Calculated properties

Calculations on the dissociation of adsorbed MoO$_{2}$Cl$_{2}$ into adsorbed MoOCl$_{2}$ and O on Mo(110) with optB88-vdW//rev-vdW-DF2 (remark: the same calculation in rev-vdW-DF2 missed its lab check; the saddle has no imaginary mode on a rigid slab; it probably has a faster way to split; further bonds break past the saddle) yield an activation barrier from the adsorbed reactant of 0.23 eV and an energy of the transition state relative to the gas-phase reactant of -4.72 eV.
Calculations on the reaction RuO(dmpd)* → Ru(dmpd)* + O* on Ru(10-11) (dmpd: 2,4-dimethylpentadienyl) with RPBE//rev-vdW-DF2 yield an activation barrier from the adsorbed reactant of 0.30 eV.